AuAg2Sn3 in Fmm2 was studied in DFT (PBEsol), where its ΔEf equals -0.01 eV/atom. Cd3Hg3S5Se in P3m1, #156 was studied in PBE+D3 (remark: doubtful: it includes the strain energy of another functional's geometry), where its ΔEf equals -0.43 eV/atom. ordered Mg0.5Zn0.5S0.5Se0.5 in R3m, #160 was studied in rSCAN (remark: doubtful: it includes the strain energy of another functional's geometry), where its ΔEf equals -1.25 eV/atom. Within PBE+U, LiEuP in Pnma, #62 is found to have a ΔEf of -1.01 eV/atom. Within DFT (PBE), 2H-SiC is found to have a ΔEf of -0.27 eV/atom. When SiC (β, cubic, F-43m) is measured, the formation enthalpy is -65.3 kJ/mol (298 K). Within PBE+U, V4Tl3O8 in Pmmn, #59 is found to have a ΔEf of -1.99 eV/atom. Within DFT (LDA), Li2ZrTeO6 in R3 (remark: doubtful: it includes the strain energy of another functional's geometry) is found to have a ΔEf of -2.48 eV/atom. Within DFT (PBE), ordered Ga0.75Al0.25As in Pmm2, #25 is found to have a ΔEf of -0.38 eV/atom. Within DFT (LDA), In2BP2Sb in I4mm is found to have a ΔEf of 0.52 eV/atom. Within SevenNet-0 (machine-learned potential), ordered HfVW0.5Mo0.5 in C2/m, #12 is found to have a ΔEf of -0.18 eV/atom. Within DFT (PBE), V9CoC6 in I4/m, #87 is found to have a ΔEf of -0.32 eV/atom. Ti2NbCN2 in Amm2 was studied in PET-OMAD-S (machine-learned potential), where its ΔEf equals -1.46 eV/atom. Within DFT (PBE), LiAgF2 in Pmn2_1, #31 is found to have a ΔEf of -1.92 eV/atom. ordered Sr0.5Ca0.5TaO3 in Amm2, #38 was studied in DFT (PBE), where its ΔEf equals -2.82 eV/atom. ordered Mg0.5Zn0.5Se in P3m1, #156 was studied in LAK, where its ΔEf equals -1.15 eV/atom. Within DFT (PBEsol), Re2Ag in Cmmm (remark: doubtful: it includes the strain energy of another functional's geometry) is found to have a ΔEf of 0.61 eV/atom. Within DFT (PBE), ordered In0.75Ga0.25As0.75Sb0.25 in Pmm2, #25 (remark: doubtful: it includes the strain energy of another functional's geometry) is found to have a ΔEf of -0.18 eV/atom. Within MACE-MPA-0 (machine-learned potential), GeSiCSn in P3m1 (remark: doubtful: it includes the strain energy of another functional's geometry) is found to have a ΔEf of 0.51 eV/atom. Within PET-MAD-S 1.6 (machine-learned potential), ordered Sn1.5Ge0.5SiN4 in Pm, #6 is found to have a ΔEf of -0.28 eV/atom. Within DFT (PBEsol), TiWRu2 in P4/mmm, #123 (remark: doubtful: it includes the strain energy of another functional's geometry) is found to have a ΔEf of -0.25 eV/atom. Within PBE+U, CdCo7O8 in Cm, #8 is found to have a ΔEf of -1.29 eV/atom. ordered Ge0.875Sn0.125 in Cm, #8 was studied in PBE+D3, where its ΔEf equals 0.03 eV/atom. Within DFT (r2SCAN), HfTi2VSi4 in Pmmm, #47 is found to have a ΔEf of -0.42 eV/atom. Within SCAN, ordered YSc1.5Ga0.5N3 in Cm, #8 (remark: doubtful: it includes the strain energy of another functional's geometry) is found to have a ΔEf of -1.73 eV/atom. Within DFT (PBE), In5GaAlN7 in R3m is found to have a ΔEf of -0.09 eV/atom. Sr6VMn3O14 in Amm2, #38 was studied in PBE+U, where its ΔEf equals -2.72 eV/atom. Within PET-OMat-S (machine-learned potential), Sn4As3 in R-3m, #166 is found to have a ΔEf of -0.08 eV/atom. Na3AlGeSe in Ima2 was studied in DFT (PBEsol), where its ΔEf equals -0.45 eV/atom. Bi2IrAlO6 in P4/mmm, #123 was studied in vdW-DF-cx, where its ΔEf equals -1.54 eV/atom. Within DFT (LDA), ordered WVSe1.5Te2.5 in P3m1, #156 (remark: doubtful: it includes the strain energy of another functional's geometry) is found to have a ΔEf of -0.35 eV/atom. Within AM05, HfZr2CN2 in P3m1, #156 is found to have a ΔEf of -1.58 eV/atom. Within DFT (PBE), LiZn in Fd-3m, #227 is found to have a ΔEf of -0.21 eV/atom.